DFT results

ScTiBiAlO6 (space group R3, no. 146) by PBE => density of states within about 0.4 eV of the Fermi level 0.281 states/eV per atom, spin polarisation near the Fermi level 21.25 %, largest spin moment on one atom 0.205 μB
RbF (space group Fm-3m, no. 225), (001) surface plane, film thickness 8.2 Å by LDA => ionization potential 6.10 eV
Sc2InAl2N5 (space group R3m, no. 160), substitutional Zn impurity at the Al site (Zn_Al) (site 2 of 2), 1 of 8 replaced by MACE-MPA-0 (machine-learned potential) => substitution energy 2.88 eV
Ga2AlAs3 (space group Imm2, no. 44), substitutional Te impurity at the As site (Te_As) (next to 1 Al and 3 Ga), +0.75% biaxial strain in the (001) plane, 1/15 doping by PBE (remark: doubtful: it includes the strain energy of another functional's geometry) => substitution energy 1.04 eV
Ge2SbGaTe5 (space group P3m1), neutral Sb vacancy, 36-atom cell, from the pure elements by LDA => defect formation energy 0.96 eV
FeSe, P substituting for Se in a sheet, 25% P by PBEsol (remark: doubtful) => density of states within about 0.4 eV of the Fermi level 0.881 states/eV per atom
Mg2CdO3 (space group I4/mmm, no. 139) by PBE0@PBE => calculated band gap 3.36 eV
In4N2PAs (space group I-42m, no. 121), neutral As on the P site (As_P), 32-atom host supercell, chemical potentials taken from the elemental phases by LDA (remark: doubtful: it includes the strain energy of another functional's geometry) => defect formation energy 0.18 eV
GeMg2Se3 (space group P-3m1, no. 164), (11-20) surface plane, film thickness 7.9 Å by HSE06 => calculated band gap 1.91 eV
NiP (space group Pbca, no. 61), (001) surface plane, film thickness 8.9 Å by PBEsol => work function 4.88 eV
SnSO4 (space group Pnma, no. 62), 2D slab, 1-layer by rev-vdW-DF2 => ionization potential 8.36 eV
C (space group Fmmm, no. 69), neutral single vacancy (Vac_C), 24-atom host supercell, chemical potentials taken from the elemental phases by PET-OMat-S (machine-learned potential) (remark: doubtful: it includes the strain energy of another functional's geometry) => defect formation energy 7.48 eV [experiment: C (graphite, P63/mmc): vacancy formation energy 7 eV (experimental estimate)]